Computed values

| compound | system | functional | remark | isotropic hyperfine parameter a for ²⁷Al [MHz] | axial part b of the aluminum-27 hyperfine interaction (A∥ = A_iso + 2b) [MHz] |
|---|---|---|---|---|---|
| aluminum nitride | nitrogen on the aluminum site, charge -3, spin 1/2, about C1 symmetry, nucleus: Al with 4 N at 1.79 to 1.89 Å, 1.79 Å from the atom with the most spin | HSE06 hybrid DFT | the isotropic part lacks core polarization | 51.2 | 7.14 |
| corundum (alumina) | complex of a fluorine substitutional on oxygen and a vacancy on the aluminum sublattice, charge 0, spin 1, about C1 symmetry, nucleus: Al with 6 O at 1.82 to 1.99 Å, 1.93 Å from the atom with the most spin | HSE06 hybrid DFT | the isotropic part lacks core polarization | -12.1 | 0.68 |